DFT results

a-InZnO (In:Zn = 1:3), Zn atom (bonded to 3 O and 1 H; to 4 O without the defect; 1.78 Å from the defect) at an O vacancy holding one H (charge +1; as H on metal; the missing O was bonded to 4 Zn; nearest metals Zn at 1.9 Å, Zn at 2.0 Å, Zn at 2.1 Å, Zn at 2.7 Å and Zn at 3.4 Å) by HSE06 on r²SCAN geometries (remark: such values missed their lab check; a learned potential made the glass) => ⁶⁷Zn quadrupole coupling constant (C_Q) -16.0 MHz
a-GaZnO (Ga:Zn = 1:1), Zn atom (bonded to 5 O; to 4 O without the defect; 2.55 Å from the defect) at an O vacancy (charge +2; the missing O was bonded to 4 Zn; nearest metals Zn at 1.8 Å, Zn at 2.1 Å, Zn at 2.4 Å, Zn at 2.5 Å and Ga at 3.0 Å) by LAK on r²SCAN geometries (remark: such values missed their lab check; a learned potential made the glass; the sign means little, as η is near 1) => ⁶⁷Zn quadrupole coupling constant (C_Q) 17.9 MHz
a-InZnO (In:Zn = 1:5), Zn atom (bonded to 4 O; 3.53 Å from the defect) at an O vacancy holding two H (charge 0; as two H on metals; the missing O was bonded to 2 In and 2 Zn; nearest metals Zn at 1.9 Å, In at 2.2 Å, In at 2.5 Å, Zn at 2.7 Å and Zn at 3.6 Å) by LAK on r²SCAN geometries (remark: such values missed their lab check; a learned potential made the glass) => ⁶⁷Zn quadrupole coupling constant (C_Q) 12.5 MHz
a-GaZnO (Ga:Zn = 1:2), Zn atom (bonded to 4 O; 3.63 Å from the defect) at an O vacancy (charge 0; the missing O was bonded to 1 Ga and 2 Zn; nearest metals Ga at 1.5 Å, Zn at 1.5 Å, Zn at 1.9 Å, Ga at 3.0 Å and Zn at 3.3 Å) by DFT-r2SCAN (remark: such values missed their lab check; a learned potential made the glass) => ⁶⁷Zn quadrupole coupling constant (C_Q) 25.4 MHz, quadrupole asymmetry parameter η 0.23